Computed values

## high-temperature monoclinic bismuth phosphate, N(O) center, site multiplicity 2, Wyckoff letter e, coordinates 0.76 0.25 0.32
r2SCAN with HSE06 band edges results
zero-phonon line energy E_ZPL for capture of an electron by the defect with charge 0: 3.61 eV
lattice relaxation energy for electron capture by the 0 charge state: 1.33 eV
average phonon energy for electron capture in charge state 0: 68 meV
lower bound to the Huang-Rhys S factor for electron capture at a centre in charge state 0: 19.6
classical barrier height E_b for radiationless electron capture at defect charge 0: 0.98 eV
peak emission energy E_em for electron capture at charge 0 (if radiative): 2.28 eV

## Lu2Sn2O7 (Fd-3m), N on O's site, site 48f at 0.41 0.12 0.12
r2SCAN with HSE06 band edges results
(−1/0) charge transition level above the VBM: 1.98 eV
(−1/0) charge transition level below the CBM: 2.44 eV

## NiCu3 (Pm-3m), (110) surface, ending in half a plane of NiCu over 2 Cu
DFT (r2SCAN) results
tensile surface stress τ averaged over in-plane directions: 1.8 N/m

## sillenite-type Bi12VO20
r2SCAN+U results
formation energy from the elements: -1.48 eV/atom

## orthorhombic BaCaMgAsP (#36), V(As) center
r2SCAN+rVV10 with HSE06 band edges results
remark: further charges may be stable
zero-phonon line energy E_ZPL for capture of an electron by the defect with charge +2: 0.83 eV
lattice relaxation energy for electron capture by the +2 charge state: 0.28 eV
average phonon energy for electron capture in charge state +2: 25 meV
lower bound to the Huang-Rhys S factor for electron capture at a centre in charge state +2: 11.1
classical barrier height E_b for radiationless electron capture at defect charge +2: 0.27 eV
peak emission energy E_em for electron capture at charge +2 (if radiative): 0.55 eV

## cubic Mn2CoAl (#216), (111) surface plane, top layer Mn, then Al and, on the other side, top layer Mn, then Co
DFT (r2SCAN) results
mean specific surface energy: 2.43 J/m²
average tensile surface stress (τ_11 + τ_22)/2: 1.0 N/m

## tetragonal Sr5In3 (#140), (101) surface plane, top layer Sr, then In
DFT (r2SCAN) results
electron work function: 2.70 eV

## hexagonal Mn3Ni (#194), (10-10) surface plane, top layer 2 Mn, then MnNi
DFT (r2SCAN) results
out-of-plane displacement of outer manganese atoms (positive away from the slab centre): -0.05 angstrom

## triclinic Ba(PF6)F (#2), K(Ba) center
r2SCAN with HSE06 band edges results
remark: further charges may be stable
(−1/0) charge transition level above the VBM: 2.80 eV
(−1/0) charge transition level below the CBM: 5.89 eV

## tetragonal AgZn2GaO4 (#121), (001) surface plane, top layer a half layer of Zn, then 2 O
DFT (r2SCAN) results
specific surface energy: 1.39 J/m²

## monoclinic Ba5SrO6 (#12), O(i) center, optimal growth conditions for forming the defect
r2SCAN with HSE06 band edges results
remark: further charges may be stable
defect formation energy of the 0 charge state for E_F at the valence band edge: 0.75 eV
defect formation energy of the -1 charge state for E_F at the valence band edge: 3.52 eV
defect formation energy of the -2 charge state for E_F at the valence band edge: 5.16 eV

## tetragonal PbAcO2Br (#107)
r2SCAN+rVV10 results
single-layer strain on separation from the parent crystal: -0.8 %
centre-to-centre layer separation in the crystal: 6.46 angstrom
shortest interlayer contact distance d_min: 3.75 angstrom

## trigonal AgInP2Se6 (#163), F(Se) center, optimal growth conditions for forming the defect
r2SCAN+rVV10 with HSE06 band edges results
defect formation energy of the +1 charge state for E_F at the valence band edge: 0.31 eV
defect formation energy of the -1 charge state for E_F at the valence band edge: 1.91 eV

## rhombohedral bismuth telluride, Mg(Bi) center
r2SCAN+rVV10 with HSE06 band edges results
(−1/0) charge transition level above the VBM: 0.00 eV
(−1/0) charge transition level below the CBM: 0.85 eV

## pyrite-type SnO2 (Pa-3), interstitial Sn
r2SCAN with HSE06 band edges results
(+2/+3) charge transition level above the VBM: 1.99 eV
(+2/+3) charge transition level below the CBM: 0.58 eV
(+1/+2) charge transition level above the VBM: 2.54 eV
(+1/+2) charge transition level below the CBM: 0.02 eV
(0/+1) charge transition level above the VBM: 2.56 eV
(0/+1) charge transition level below the CBM: 0.01 eV

## CuAl2-type iron digermanide, neutral V(Fe) center, iron-rich environment
DFT (r2SCAN) results
ΔE_f without atomic relaxation: 1.37 eV
variation of the total magnetic moment: 2.6 μ_B

## fergusonite lutetium tantalate (#15), Ta(Lu) center
r2SCAN with HSE06 band edges results
(+1/+2) charge transition level above the VBM: 3.99 eV
(+1/+2) charge transition level below the CBM: 1.73 eV
(0/+1) charge transition level above the VBM: 4.98 eV
(0/+1) charge transition level below the CBM: 0.74 eV
(−1/0) charge transition level above the VBM: 5.10 eV
(−1/0) charge transition level below the CBM: 0.62 eV

## SrCa3Ge2 (Pmc21), Ho on Ca's site, site 2a at 0 0.33 0.37
r2SCAN with HSE06 band edges results
remark: 4f levels left out
(0/+1) charge transition level above the VBM: 0.81 eV
(0/+1) charge transition level below the CBM: 0.01 eV

## K2NiF4-type Ca2GeO4 (I4/mmm), interstitial O
r2SCAN with HSE06 band edges results
remark: further charges may be stable
(0/+1) charge transition level above the VBM: 0.81 eV
(0/+1) charge transition level below the CBM: 4.27 eV
(−2/0) charge transition level above the VBM: 2.74 eV
(−2/0) charge transition level below the CBM: 2.34 eV

## tetragonal YRh2B2C (#139), (101) surface plane, top layer Rh, then B
DFT (r2SCAN) results
electron work function: 4.43 eV

## orthorhombic yttrium orthovanadate (#63), Y(i) center
r2SCAN with HSE06 band edges results
remark: further charges may be stable
unpaired-spin count for q = +3: 0.00
unpaired-spin count for q = +2: 1
unpaired-spin count for q = +1: 2

## B2 ZrPd, (111) surface plane, top layer a half layer of Zr, then Pd
DFT (r2SCAN) results
tensile surface stress τ averaged over in-plane directions: 1.1 N/m

## SrTiO3, Sr migration by the vacancy mechanism, tetragonal, charge -2
DFT (r2SCAN) results
remark: In 80 sites r2SCAN's value is 4.28 eV, so it may not be converged with the cell's size; not checked against measurements
E_m (second-shortest jump, 3.91 Å): 4.08 eV

## monoclinic ordered ZnSnSb0.5As1.5 (#5), (100) surface plane, top layer a half layer of SbAs, then ZnSn, from the bulk band edges
r2SCAN+rVV10 results
E_vac − E_VBM: 4.84 eV

## orthorhombic strontium orthoplumbate (#55), (010) surface plane, top layer O, then Pb, from the bulk band edges
hybrid DFT (HSE06) results
E_vac − E_VBM: 7.10 eV

## ZnTe (F-43m), F migration by the interstitial mechanism, zinc-blende, charge -1
DFT (r2SCAN) results
migration barrier in all three dimensions: 0.95 eV

## orthorhombic iridium tetrafluoride (#43)
DFT (r2SCAN) results
atomic volume: 12.8 A^3/atom

## hexagonal lanthanum oxide, N(O)-Sr(La)
hybrid DFT (HSE06) results
remark: N_O–Sr_La(+6) may not be converged; shallow levels aren't counted
highest stable q: 6 e

## rhombohedral platinum disulfide (#166), S(i) center, optimal growth conditions for forming the defect
r2SCAN+rVV10 with HSE06 band edges results
remark: further charges may be stable
defect formation energy of the 0 charge state for E_F at the valence band edge: 0.71 eV
defect formation energy of the -1 charge state for E_F at the valence band edge: 3.12 eV
defect formation energy of the -2 charge state for E_F at the valence band edge: 5.39 eV

## cubic strontium chromium rhenium oxide (#225), (111) surface plane, top layer a half layer of Cr, then SrO3
DFT (r2SCAN) results
tensile surface stress τ averaged over in-plane directions: -1.3 N/m

## Rh2O3(II)-type ferric oxide, (100) surface plane, top layer O, then Fe
r2SCAN+U results
energy of occupied surface states above the valence band maximum: 0.26 eV
tensile surface stress τ averaged over in-plane directions: -1.1 N/m

## corundum (alumina), Fe(Al) center
r2SCAN with HSE06 band edges results
(−2/−1) charge transition level above the VBM: 7.48 eV
(−2/−1) charge transition level below the CBM: 0.61 eV